First-principles data

TeICl (P1)
functional: optPBE-vdW
remark: without LO-TO splitting
maximum zone-center phonon frequency (no LO-TO splitting): 311 cm^-1

ZnTlAlS4 (I-4)
functional: PET-OMAD-S (machine-learned potential)
volume per atom: 22.1 Å^3/atom

Pb6Se4S (C2)
functional: r2SCAN
computed E_g: 0.00 eV

NbO₅V (P4/nmm), pressure: 6 GPa
functional: PBEsol
computed E_g: 1.70 eV

F₆SrTi (R3̄)
functional: AM05
remark: doubtful
m_e*: 5.09 m0

InGaAlAs3 (Cm)
functional: AM05
volume per atom: 24.6 Å^3/atom

Al₆Si₅ (R3̄c), cell parameters taken from Al₆Ge₅
functional: GW (G0W0@r2SCAN)
computed E_g: 0.87 eV

P₂ScTaTi₂ (I4mm)
functional: PET-MAD-S 1.6 (machine-learned potential)
C44: 88.26 GPa
Poisson's ratio (Hill): 0.262
v_L (polycrystal): 6.105 km s⁻¹
polycrystalline shear wave velocity: 3.467 km s⁻¹
Θ_D (elastic): 460.6 K

Nb₂Rh₃W (P4/mmm)
functional: PBEsol
computed E_g: 0.00 eV

HfZr2Zn3 (P4/mmm)
functional: PET-OMat-S (machine-learned potential)
remark: without LO-TO splitting
maximum zone-center phonon frequency (no LO-TO splitting): 190 cm^-1

Cu3AsS4 (Pmn21)
functional: MACE-MPA-0 (machine-learned potential)
remark: without LO-TO splitting
maximum zone-center phonon frequency (no LO-TO splitting): 295 cm^-1

L21 Co₂MnTi
functional: PBEsol
remark: without LO-TO splitting
maximum zone-center phonon frequency (no LO-TO splitting): 267 cm^-1

C₄MoSi₂W (P3m1)
functional: HISS
volume per atom: 11.2 Å^3/atom

CuLiNa₂O₂ (I4/mmm)
functional: HSE06
computed min. direct gap: 3.557 eV

Al₂AsSb (R3m), +2% uniaxial deformation along [0001]
functional: r2SCAN
E_strained − E_unstrained: 3.785 meV per atom
uniaxial stress σ (positive in tension): 2.322 GPa

PrMn2Si2 (I4/mmm)
functional: PBEsol
net magnetic moment μ: 1.01 μB per atom

GeMgO₈P₂ (C2/m)
functional: r2SCAN
lowest q = 0 optical phonon frequency ν_opt (minus sign if imaginary): 157.7 cm^-1
mean phonon thermal conductivity κ_ph at a temperature of 300 K: 10.27 W/(m·K)
average lattice thermal conductivity of the isotopically pure crystal at 300 K: 10.42 W/(m·K)

Ga₂MgN₄Si (I4̄2m), pressure: 6 GPa
functional: HSE06
computed min. direct gap: 4.626 eV

CaCrOS (Cmc2₁)
functional: PBEsol
net magnetic moment μ: 0.00 μB per atom

Fe₂Ga₂La (I4/mmm)
functional: WC
computed E_g: 0.00 eV

InAlPAs (Pmm2), +1.5% uniaxial strain along [001]
functional: M05
computed min. direct gap: 2.397 eV

Ge₂SiTi₃Zn₆ (C2/m)
functional: BEEF-vdW
volume per atom: 15.1 Å^3/atom

H₆LaRh (R3̄m)
functional: revM06
computed min. direct gap: 4.967 eV

TaRuCoCu (F-43m)
functional: r2SCAN
computed E_g: 0.00 eV